Compound & Symmetry & Theory & Result \\
\hline
Ca$_4$NH$_5$ & Immm & r2SCAN with spin–orbit coupling & magnitude of the valence-band spin splitting 0.00 meV; valence-band spin-splitting strength α$_v$ 0.00 eV Å; CB spin splitting 0.00 meV; k-linear conduction-band spin-splitting coefficient 0.00 eV Å \\
BiCa$_3$O$_3$Cl$_3$ & Pnma & r2SCAN with spin–orbit coupling & magnitude of the valence-band spin splitting 0.00 meV; valence-band spin-splitting strength α$_v$ 0.00 eV Å; CB spin splitting 0.00 meV; k-linear conduction-band spin-splitting coefficient 0.00 eV Å \\
TiAg$_2$BaSe$_3$S & P1 & r2SCAN with spin–orbit coupling & magnitude of the valence-band spin splitting 0.00 meV; valence-band spin-splitting strength α$_v$ 0.10 eV Å; CB spin splitting 2 meV \\
C$_{18}$H$_{14}$F$_4$N$_2$O$_2$ & P$\bar{1}$ & r2SCAN with spin–orbit coupling & magnitude of the valence-band spin splitting 0.00 meV; valence-band spin-splitting strength α$_v$ 0.00 eV Å; CB spin splitting 0.00 meV; k-linear conduction-band spin-splitting coefficient 0.00 eV Å \\
C$_{12}$H$_{16}$Br$_2$N$_2$Na$_2$O$_7$S$_2$ & C2 & r2SCAN with spin–orbit coupling & magnitude of the valence-band spin splitting 4 meV; CB spin splitting 6 meV \\
silver chromate & Pnma & r2SCAN with spin–orbit coupling & magnitude of the valence-band spin splitting 0.00 meV; valence-band spin-splitting strength α$_v$ 0.00 eV Å; CB spin splitting 0.00 meV; k-linear conduction-band spin-splitting coefficient 0.00 eV Å \\
Pb$_2$K$_5$F$_{13}$ & C2/m & r2SCAN with spin–orbit coupling & magnitude of the valence-band spin splitting 0.00 meV; valence-band spin-splitting strength α$_v$ 0.00 eV Å; CB spin splitting 0.00 meV; k-linear conduction-band spin-splitting coefficient 0.00 eV Å \\
C$_{14}$H$_{18}$N$_4$O$_2$ & P$\bar{1}$ & r2SCAN with spin–orbit coupling & magnitude of the valence-band spin splitting 0.00 meV; valence-band spin-splitting strength α$_v$ 0.00 eV Å; CB spin splitting 0.00 meV; k-linear conduction-band spin-splitting coefficient 0.00 eV Å \\
K$_5$H$_4$Cl & R$\bar{3}$m & r2SCAN with spin–orbit coupling & magnitude of the valence-band spin splitting 0.00 meV; valence-band spin-splitting strength α$_v$ 0.00 eV Å; CB spin splitting 0.00 meV; k-linear conduction-band spin-splitting coefficient 0.00 eV Å \\
BiSiSe$_3$ & R$\bar{3}$ & r2SCAN with spin–orbit coupling & magnitude of the valence-band spin splitting 0.00 meV; valence-band spin-splitting strength α$_v$ 0.00 eV Å; CB spin splitting 0.00 meV; k-linear conduction-band spin-splitting coefficient 0.00 eV Å \\
RbC$_4$N$_5$ & P2$_1$/c & r2SCAN with spin–orbit coupling & magnitude of the valence-band spin splitting 0.00 meV; valence-band spin-splitting strength α$_v$ 0.00 eV Å; CB spin splitting 0.00 meV; k-linear conduction-band spin-splitting coefficient 0.00 eV Å \\
RbK2YCl6 & R3 & r2SCAN with spin–orbit coupling & magnitude of the valence-band spin splitting 19 meV; CB spin splitting 26 meV \\